crystal  symmetry  system  method  remark  highest phonon wavenumber at q = 0 (without LO–TO splitting) [1/cm]
rhombohedral CaHgO₂  R3̄m, No. 166  -  PET-OMAD-S (machine-learned potential)  without LO-TO splitting  649
ZnTa3B8  P6/mmm  -  PET-OMat-S (machine-learned potential)  without LO-TO splitting  844
MnP-type WP  -  -  PET-OMAD-S (machine-learned potential)  without LO-TO splitting  424
trigonal Zr₃NbSi₂C₂  P3m1, No. 156  -  GGA-PBEsol  without LO-TO splitting  591
PbLaO2Br  I4mm  -  PET-OMAD-S (machine-learned potential)  without LO-TO splitting  390
tetragonal Co₂VSi₂  I4/mmm, No. 139  -  HSE  without LO-TO splitting  587
rhombohedral HgZn₄STe₄  R3m, No. 160  uniaxial [11̄00] strain of +0.5%  Stillinger-Weber (force field)  without LO-TO splitting  393
monoclinic Ga₂Se₂S  Cm, No. 8  -1.5% (100) biaxial strain  rVV10  without LO-TO splitting  327
monoclinic Ag₂VPO₆  C2/m, No. 12  -2% (010) biaxial strain  r²SCAN  without LO-TO splitting  1079
Li2GeMoN4  I-4  +2% biaxial strain in the (001) plane  HSE  without LO-TO splitting  958
orthorhombic Sc₂Ni₂Sn  Cmmm, No. 65  -  r²SCAN  without LO-TO splitting  231
trigonal Pt₂Fe₇  P3̄1m, No. 162  -  EAM (force field)  without LO-TO splitting  261
Ba2SrO3  Cmcm  at 1.5 GPa  r²SCAN  without LO-TO splitting  459
CsNa2Bi  Pmmn  -1% uniaxial strain along [010]  MACE-MPA-0 (machine-learned potential)  without LO-TO splitting  170
tetragonal Sc₃TiZn₄  P4/mmm, No. 123  -  GGA-PBEsol  without LO-TO splitting  230
tetragonal CaAl₂Se₄  I422, No. 97  -  GGA-PBEsol  without LO-TO splitting  414